DFT results

## Bi2GeRh3 (Cm)
HISS results
electronic DOS in a window of about ±0.4 eV centered on the Fermi energy: 0.378 states/eV per atom

## CaGaRhY (Amm2), Pb_{Ga}, 14.3% Pb substitution
TASK results
electronic DOS in a window of about ±0.4 eV centered on the Fermi energy: 0.609 states/eV per atom

## Pd2InO4 (I41/a), neutral H interstitial, 28-atom cell
r2SCAN+SOC results
electronic DOS in a window of about ±0.4 eV centered on the Fermi energy: 0.185 states/eV per atom

## Cd5HgO6 (C2/m)
vdW-DF3-opt1 results
remark: doubtful: the average over energy may be far from the value at the Fermi level itself, and can even change the other way
electronic DOS in a window of about ±0.4 eV centered on the Fermi energy: 0.298 states/eV per atom